According to HISS+SOC, TaRh(101) (P4/mmm) (13.7 Å thick) has a vacuum work function of 4.61 eV.
At the rMS-RPBEl level, W2IrRh(100) (I4/mmm) (3.9 Å thick) shows a vacuum work function of 4.38 eV.
According to vdW-DF-C09, LaIrAuGa2(100) (P4/nmm) (4.3 Å thick) has a vacuum work function of 3.08 eV.
According to vdW-DF2, Li2IrSi3(10-10) (P63/mmc) (4.3 Å thick) has a vacuum work function of 4.19 eV.
According to hybrid DFT (HSE06), Fe2CoPt3(110) (P2/m) (9.2 Å thick) has a vacuum work function of 4.56 eV.
According to HSEsol, a (10-10)-oriented film of Hf6AgSb2 (thickness ≈ 13 Å, indices referred to the ordered cell, Ti substituted for the outermost Hf) (remark: doubtful) has a vacuum work function of 3.82 eV.
At the DFT (PBEsol) level, the (11-20) surface of Sr2Ca4La (P3m1) (3.9 Å film) shows a vacuum work function of 2.72 eV.
According to DFT (LDA), a (010)-oriented film of PtNi2 (thickness ≈ 11 Å, Fe substituted for the outermost Ni) has a vacuum work function of 5.27 eV.
According to DFT (r2SCAN), the (101) surface of Zr4RuRh (P4/mmm) (12.5 Å film) has a vacuum work function of 3.01 eV.
At the hybrid DFT (HSE06) level, scandium incorporated on the hafnium sublattice in a sheet of HfZrS2Te2 (1-in-6 replacement) (remark: doubtful) shows a vacuum work function of 5.59 eV.
At the HSE03 level, IrNi5(10-10) (P-62m) (7.5 Å thick) (remark: doubtful) shows a vacuum work function of 4.08 eV.
At the HSE12s level, LaPdGe2Si(100) (I4mm) (6.7 Å thick) shows a vacuum work function of 3.96 eV.
At the optB88-vdW level, TiNbNi(010) (Ima2) (9.1 Å thick) shows a vacuum work function of 3.25 eV.
At the hybrid DFT (HSE06) level, NbPd(101) (P4/mmm) (13.8 Å thick) shows a vacuum work function of 4.56 eV.
At the DFT (PBEsol) level, a (001)-oriented film of Ni3GeSi2 (t_film ≈ 8 Å, surface ∥ parent {101}_tet, Pd replacing the outermost Ni) shows a vacuum work function of 4.55 eV.
According to vdW-DF-cx, CaScSe2(100) (P4/nmm) (9.9 Å thick) has a vacuum work function of 2.32 eV.